DFT results

When N on the O site (N$_{\mathrm{O}}$) in polar orthorhombic HfO$_{2}$ (Pca2$_{1}$, orthorhombic) (charge 0, spin 1/2, on the O site with 3 Hf at a mean 2.10 Å, about C1 symmetry, nucleus: Hf with 1 N at 2.10 Å and 6 O at 2.11 to 2.24 Å, 2.1 Å from the atom with the most spin) is calculated with DD-PBE0 on HSE06 geometries (remark: the electron may be partly the host's own; the isotropic part lacks core polarization), the isotropic component of the ¹⁷⁷Hf hyperfine tensor is -24.6 MHz and the ¹⁷⁷Hf anisotropic hyperfine parameter b (A∥ = a + 2b) is 0.68 MHz.